Calculated properties

amorphous InGaZnO4, Zn atom (bonded to 4 O; 2.61 Å from the defect) at interstitial H (charge -1; as a hydroxyl; nearest metals Zn at 2.4 Å, Zn at 2.5 Å, Zn at 2.6 Å, In at 2.6 Å and Ga at 2.8 Å)
functional: r²SCAN
remark: such values missed their lab check; a learned potential made the glass; it may ionize in a larger cell; metals trap two of the electrons, and in HSE06 such forms are almost never as stable as charge +1
quadrupole coupling C_Q of ⁶⁷Zn: 22.1 MHz
field-gradient asymmetry η: 0.64